DFT results

Calculations on vacancy-ordered double perovskite PtCs2Br6 (Fm-3m) with r²SCAN+rVV10 yield a formation energy from the elements of -1.24 eV/atom.

With r²SCAN+U, we obtain for tetragonal Mn2LiHF4 (I41/amd) a formation energy from the elements of -2.33 eV/atom.

Calculations on rhombohedral Mg6O7H2 (R-3m) with r²SCAN+rVV10 yield a formation energy from the elements of -2.64 eV/atom.

With r²SCAN+U, we obtain for orthorhombic Cr2KF7 (Imma) a formation energy from the elements of -3.06 eV/atom.

With DFT-LDA, we obtain for RbSrPt4 (Cmmm) a formation energy from the elements of -0.43 eV/atom.

Calculations on tetragonal Ir2CaAs2 (I4/mmm) with r²SCAN yield a formation energy from the elements of -0.63 eV/atom.

Calculations on triclinic Tl8Rb2S5 (P1) with GGA-PBEsol yield a formation energy from the elements of -0.46 eV/atom.

Calculations on Na2LuBiS4 (R-3m) with r²SCAN+rVV10 yield a formation energy from the elements of -1.51 eV/atom.

With r²SCAN+U, we obtain for triclinic V7Sc2O10 (P-1) a formation energy from the elements of -2.57 eV/atom.

Calculations on triclinic Mn5F12 (P-1) with r²SCAN yield a formation energy from the elements of -2.86 eV/atom.

With r²SCAN, we obtain for cubic InNi4Yb (F-43m) a formation energy from the elements of -0.30 eV/atom.

Calculations on triclinic MoScMn2O6 (P1) with r²SCAN+U yield a formation energy from the elements of -2.49 eV/atom.

With r²SCAN, we obtain for cubic Sn4Pd3Zr4 (P-43m) a formation energy from the elements of -0.70 eV/atom.

Calculations on MnFeF4 (I41md) with r²SCAN+rVV10 yield a formation energy from the elements of -2.64 eV/atom.

With r²SCAN+U, we obtain for monoclinic VFeLa2O6 (P21/c) a formation energy from the elements of -3.05 eV/atom.

With r²SCANh, we obtain for hexagonal YCsO2 (P63/mmc) a formation energy from the elements of -2.89 eV/atom.

With r²SCAN, we obtain for cubic Ar2NaIF6 (Fm-3m) a formation energy from the elements of -1.55 eV/atom.

Calculations on CaPd2H2 (P-3m1) with r²SCAN yield a formation energy from the elements of -0.26 eV/atom.

With r²SCAN, we obtain for hexagonal InCo3Sc2 (P63/mmc) a formation energy from the elements of -0.26 eV/atom.

Calculations on monoclinic ordered Cs0.5K0.5Si (C2/c) with r²SCAN yield a formation energy from the elements of -0.14 eV/atom.

Calculations on hexagonal ZnGdGe (P63/mmc) with r²SCAN yield a formation energy from the elements of -0.74 eV/atom.

With r²SCAN, we obtain for hexagonal MgH2 (P63/mmc) a formation energy from the elements of -0.02 eV/atom. Experiment gives MgH2 (P42/mnm) a formation enthalpy of -75 kJ/mol (298 K).

Calculations on monoclinic Fe2CoSe4 (P2/c) with r²SCAN yield a formation energy from the elements of -0.33 eV/atom.

Calculations on tetragonal ReTiBa2O6 (P4/mmm) with r²SCAN+U yield a formation energy from the elements of -2.92 eV/atom.